A (100)-oriented surface of tetragonal Zn4RuSc2 (P4/nmm, no. 129) (6.7 Å film) was studied in HISS, where its work function Φ equals 4.06 eV.
The neutral Sc vacancy (site 4 of 4) in orthorhombic Ag2CoSc6 (Amm2, no. 38) (27-atom cell, from the pure elements) was studied in r2SCAN+rVV10, where its ΔEf equals 1.74 eV.
A (10-10)-oriented surface of hexagonal CaSb (P6_3/mmc, no. 194) (16.4 Å film) was studied in DFT-LDA, where its theoretical energy band gap equals 0.00 eV.
orthorhombic Al6CoRu3Fe2 (Amm2, no. 38) was studied in WC, where its DOS near EF (about ±0.4 eV) equals 0.771 states/eV per atom, its spin polarisation near the Fermi level equals -53.88 % and its highest spin moment of any atom equals 1.842 Bohr magnetons.
A substitutional Ca impurity at the Sr site in orthorhombic Al2InMgSr (Imm2, no. 44) (1 in 9) was studied in DFT (PBEsol), where its substitution energy equals 0.23 eV.
Within DFT (PBEsol), orthorhombic NiPt4V3 (Pmmm, no. 47) is found to have a DOS near EF (about ±0.4 eV) of 1.021 states/eV per atom.
Zn substituting for Ni (site 3 of 4) in Sc2Ni9Ga (P4/mmm) (1 in 36) was studied in r2SCAN+rVV10 (remark: doubtful: it includes the strain energy of another functional's geometry), where its substitution energy equals -0.16 eV.
The neutral Hf vacancy in cubic InRhRuHf (F-43m, no. 216) (32-atom cell, from the pure elements) was studied in DFT-LDA (remark: doubtful: it includes the strain energy of another functional's geometry), where its ΔEf equals 5.37 eV.
Within PET-MAD-S 1.6 (machine-learned potential), the neutral F vacancy in trigonal NbZnF6 (P312, no. 149) (24-atom cell, from the pure elements) is found to have a ΔEf of 4.80 eV.
Within vdW-DF2, a substitutional As impurity at the N site (next to 2 Ge) in monoclinic ZnY2GeN4 (Pm, no. 6) (1 in 16) (remark: doubtful: it includes the strain energy of another functional's geometry) is found to have a substitution energy of -1.35 eV.
The neutral Se vacancy (next to 6 In) in trigonal GaIn5Te4Se2 (P3m1, no. 156) (36-atom cell) was studied in r2SCAN meta-GGA, where its mean radial displacement of the defect's first coordination shell (positive outward) equals -0.388 Å and its largest displacement of a host atom equals 1.058 Å.
Within HISS, a (101)-oriented surface of tetragonal Rh3Hf2Y (P4/mmm, no. 123) (9.2 Å film) is found to have a DOS near EF (about ±0.2 eV) of 0.433 states/eV per atom.
Within r2SCAN+D3(BJ), Se substituting for Te (6-fold site) in a sheet of As4S3Te3 (1 in 6) (remark: doubtful) is found to have a CBM depth below vacuum of 4.87 eV.
Nb substituting for Ta in TaRuPd2 (P4/mmm) (1 in 8) was studied in optB88-vdW, where its DOS near EF (about ±0.4 eV) equals 0.679 states/eV per atom.
Sn2Ge5Si (Cm) was studied in r2SCAN meta-GGA, where its DOS near EF (about ±0.4 eV) equals 0.042 states/eV per atom.
Within HSE06 hybrid DFT, neutral Zr on the Ba site in cubic RuZrBa2O6 (Fm-3m, no. 225) (30-atom cell, from the pure elements) (remark: doubtful: it includes the strain energy of another functional's geometry) is found to have a ΔEf of 0.05 eV.
The neutral Sr vacancy (16-fold site) in monoclinic Pd8PtSr3 (C2/m, no. 12) (36-atom cell) was studied in HSE06 hybrid DFT, where its DOS near EF (about ±0.4 eV) equals 0.502 states/eV per atom.
Within PBEsol+DMFT, antiperovskite SnCo3C is found to have a largest long-lived d-shell local moment in the paramagnetic state of 0.303 Bohr magnetons and a largest unscreened (instantaneous) d-shell local moment of 1.430 Bohr magnetons.
Within r2SCAN+SOC, a substitutional Ge impurity at the As site in tetragonal GaAs (gallium monoarsenide) (P4_2/mnm, no. 136) (1 in 16) (remark: doubtful: it includes the strain energy of another functional's geometry) is found to have a substitution energy of 1.42 eV.
Within r2SCAN meta-GGA, a (001)-oriented surface of orthorhombic SnMnCs2Te4 (Fddd, no. 70) (19.0 Å film) is found to have a net magnetic moment μ of 0.62 μ_B/atom.
Within PET-OMat-S (machine-learned potential), orthorhombic Sn3SiGe4C8 (Fmm2, no. 42) is found to have a cell volume per atom of 13.4 A^3/atom.
Within HSE06 hybrid DFT, YSc2Hf3Ir6 (Immm) is found to have a cell volume per atom of 17.4 A^3/atom.
triclinic Ga4Al2PBi4Sb (P1, no. 1) was studied in r2SCAN meta-GGA, where its formation energy from the elements equals -0.08 eV atom⁻¹.
Within r2SCAN+D3(BJ)-ATM, a substitutional Hf impurity at the Mg site in rocksalt magnesium monoxide (1 in 27) is found to have a total spin magnetic moment of the cell of 1.926 Bohr magnetons and a highest spin moment of any atom of 0.796 Bohr magnetons.
Within rVV10, a two-dimensional crystal of hexagonal GaInSeTe (P6_3mc, no. 186) (3 layers) (remark: doubtful) is found to have an ionisation energy of 5.68 eV.
Within GW (G₀W₀@r2SCAN), the (010) surface of Ga2AlPAs2 (Imm2) (5.9 Å film) is found to have a theoretical energy band gap of 1.57 eV.
Within vdW-DF-cx, NbW8 (I4/mmm) is found to have a DOS near EF (about ±0.4 eV) of 0.428 states/eV per atom.
Within r2SCAN meta-GGA, a substitutional Al impurity at the Zn site (site 4 of 4) in triclinic Zn4Hg2STe5 (P1, no. 1) (1 in 12) is found to have a substitution energy of 0.53 eV.
Within MACE-MPA-0 (machine-learned potential), a substitutional In impurity at the Pd site in tetragonal Ni6PdPt (P4/mmm, no. 123) (1 in 4) is found to have a substitution energy of -0.23 eV.
Within HSE06 hybrid DFT, a (100)-oriented surface of double perovskite strontium cobalt tungstate (I4/m, no. 87) (8.3 Å film) (remark: not the ground state) is found to have a theoretical energy band gap of 1.85 eV.
orthorhombic Al3In2P3As2 (Imm2, no. 44) was studied in r2SCAN meta-GGA (remark: doubtful), where its electron effective mass equals 0.23 mₑ.
A substitutional Sr impurity at the La site in tetragonal Al4Sc5La (P4/mmm, no. 123) (1 in 4) was studied in DFT (PBEsol), where its substitution energy equals 0.93 eV.